DFT results

[ωB97X-D3(BJ)] gaseous ZnEt2(NMe3), name: diethyl(trimethylamine)zinc: Zn-C distance (center to ligand) = 1.983 Å, Zn-N distance = 2.294 Å, C-Zn-C angle = 155 degrees, C-Zn-N angle = 102 degrees
[PBEsol] wurtzite-structure Al0.83Sc0.17N with 12.5% of its cation sites occupied by Lu, σ = 0, monodomain, single SQS configuration, Al34Sc8Lu6N48 (remark: not checked against measurements): elastic constant C11 = 289 GPa, elastic constant C12 = 146 GPa, elastic constant C13 = 128 GPa, elastic constant C33 = 207 GPa, elastic constant C44 = 94 GPa
[transition-state theory on optB88-vdW//r²SCAN+rVV10] amorphous Ta2O5 film surface with an areal OH density of 4.7/nm², reaction Ru(tmm)(CO)3 → Ru(tmm)(CO)2* + CO (Ru(tmm)(CO)3 = tricarbonyl(trimethylenemethane)ruthenium) at a full inhibitor layer of acetic acid (bound by AcOH + OH* → C2H3O2* + H2O; 3.9 per nm²), less one molecule per cell,, in-plane cell area 1.27 nm², pressure of the gas 10 Pa (remark: not checked against measurements; from a constrained structure, not a true saddle; one patch of a glass that a learned potential made; other bonds change too; the slab has a lower form; with estimated vibrations): log10 of the net rate per site in s⁻¹, ignoring competing reactions (150 °C) = -10.2, log10 of the net rate per site in s⁻¹, ignoring competing reactions (250 °C) = -7.0, log10 of the net rate per site in s⁻¹, ignoring competing reactions (350 °C) = -6.0
[PBEsol + Boltzmann transport] ThSi2-type LaSi2(100) with a flat, clean surface, primitive surface cell (remark: the same calculation in r2SCAN missed its lab check on pure metals; a lower electronic state was found but not used): diffuseness 1 - p of electron scattering (share of drift momentum lost, 0 if specular) = 0.478, added resistivity times thickness per surface of a thick film (averaged over current directions) = 12.80 μΩ cm nm, added resistivity times thickness per surface of a thick film (current along [010]) = 8.32 μΩ cm nm, added resistivity times thickness per surface of a thick film (current along [001]) = 17.25 μΩ cm nm, diffuseness 1 - p of electron scattering (share of drift momentum lost, 0 if specular) (before relaxation) = 0.513, added resistivity times thickness per surface of a thick film (if it were fully diffuse) = 26.77 μΩ cm nm
[RPBE] a-HfO2/a-Al2O3 interface with a nearby oxygen vacancy, 0.9 Å into the amorphous HfO2 from interface 1, total charge 0, reaction: among the atoms of the O vacancy + H2, a step that breaks Hf-H, Hf-H and Al-H and forms Hf-H, Hf-H and Al-H (remark: one path at one site in one model; not checked against measurements): reaction energy (final less initial state) = 0.00 eV
[r²SCAN ΔSCF on r²SCAN+rVV10 geometries] bare Ru(0001), C atom (in C9H9O3Ru; bonded to 2 H and C, and to Ru of the surface) of the adsorbed product of the step Ru(dmbd)(CO)3 → C9H9O3Ru* + H* (Ru(dmbd)(CO)3 dissociates at a C-H bond of one of the diene's methyls; dmbd = 2,3-dimethylbutadiene), coverage 0.99 per nm² (remark: its lab check passed, but had no case like this; the product may have lower forms): core-level C 1s binding energy (from the Fermi level, calibrated to one measured line) = 283.56 eV
[r²SCAN] V_Si near the Si3N4/Si(001) interface, d = 3.8 Å into Si from interface 2, 4 bonded Si neighbours (remark: one site in one model; includes a wider rearrangement of the stack; the same calculation in HSE06 missed its lab check): effective correlation energy U (charge -1) = 0.55 eV
[r²SCAN+rVV10] β-Si3N4(0001) with 6.0 OH and 6.0 NH per nm², etch step (*N)2(*NH)Si(OH) + HF(g) → (*N)(*NH)SiF(OH) + *NH (HF breaking the Si-N back bond (to *N)), 1.50 nm² cell (remark: one edge is a state of the slab's back; the surface is metastable, as it has a lower form): highest occupied level of the slab (before the step, relative to vacuum) = -6.62 eV, lowest unoccupied level of the slab (before the step, relative to vacuum) = -1.99 eV